Simulation summary

With r²SCAN, we obtain for LiTa3Si6N12 (space group #193) a net moment of 0.00 μB/atom.

With r2SCAN+rVV10, we obtain for LiCaYMg3N4 (space group #7) a net moment of 0.00 μB/atom.

Calculations on rubidium scandium fluoride (RbScF4) (space group #36) with r²SCAN yield a net moment of 0.00 μB/atom.

Calculations on Si9O4N6 (space group #4) with r2SCANh yield a net moment of 0.00 μB/atom.

With r²SCAN, we obtain for the Ac-Sn compound AcSn3 (space group #194) a net moment of 0.00 μB/atom.

Calculations on K5H(CN2)2 (space group #130) with r2SCAN+rVV10 yield a net moment of 0.00 μB/atom.

Calculations on Zn8In8Sb8HTe8 (space group Cm) with r2SCAN+rVV10 yield a net moment of 0.00 μB/atom.

With r²SCAN, we obtain for thulium iridium boride (TmIr4B4) (space group #86) (remark: 4f moments left out) a net moment of 0.00 μB/atom.

Calculations on Fe3Ni2Si3 (space group P63/mcm) with r²SCAN yield a net moment of 0.00 μB/atom.

With r²SCAN, we obtain for yttrium telluride (Y2Te3) (space group #70) a net moment of 0.00 μB/atom.

Calculations on RuCu (space group Fd-3m) with r²SCAN yield a net moment of 0.41 μB/atom.

Calculations on RbAc2GaSe5 (space group I4/mcm) with HSE06 yield a net moment of 0.00 μB/atom.

With r²SCAN, we obtain for ScTaMnCo3 (space group R3m) a net moment of 0.91 μB/atom.

With r2SCAN+rVV10, we obtain for CsRb2Br2Cl (space group #139) a net moment of 0.00 μB/atom.

Calculations on the Ti-Ta-Pd compound Ti7Ta5Pd16 (space group #47) with r²SCAN yield a net moment of 0.00 μB/atom.

With r²SCAN, we obtain for niobium silver telluride (Nb6AgTe) (space group #63) a net moment of 0.00 μB/atom.

With r2SCAN+rVV10, we obtain for KGa5Ge3Si12Se4 (space group #164) a net moment of 0.00 μB/atom.

With r2SCAN+U, we obtain for K2CoSi3O9 (space group #176) a net moment of 0.00 μB/atom.

With r²SCAN, we obtain for NiCo4Te10 (space group C2/m) a net moment of 0.00 μB/atom.

Calculations on BaLa2AlO4N (space group #140) with r2SCAN+rVV10 yield a net moment of 0.00 μB/atom.

Calculations on NdNiGe (space group I41md) with PBEsol (remark: 4f moments left out) yield a net moment of 0.00 μB/atom.

Calculations on Zr11Ge5O32 (space group #81) with PBEsol yield a net moment of 0.00 μB/atom.

Calculations on the Y-Pd compound Y3Pd5 (space group #63) with r²SCAN yield a net moment of 0.00 μB/atom.

Calculations on Ruddlesden-Popper Sr3Fe2O6 with r²SCAN yield a net moment of 0.00 μB/atom.

With r²SCAN, we obtain for the Na-Ti-Ta-Al compound Na2TiTaAl4 (space group #123) a net moment of 0.00 μB/atom.

With HSE06, we obtain for Ga2V4O9 (space group P-3c1) a net moment of 0.00 μB/atom.

With r2SCAN+rVV10, we obtain for lead hafnium oxide (Pb2HfO6) (space group #14) a net moment of 0.00 μB/atom.

Calculations on Zr4MoC5 (space group I4/m) with r²SCAN yield a net moment of 0.00 μB/atom.

Calculations on Cu2CdGeSeS3 (space group #8) with HSE06 yield a net moment of 0.00 μB/atom.

With r2SCAN+rVV10, we obtain for KCdAs (space group P4/nmm) a net moment of 0.00 μB/atom.

Calculations on MnNiGe (space group P-62m) with r²SCAN yield a net moment of 1.17 μB/atom.

Calculations on cadmium platinum oxide (Cd2Pt2O7) (space group #227) with r²SCAN yield a net moment of 0.00 μB/atom.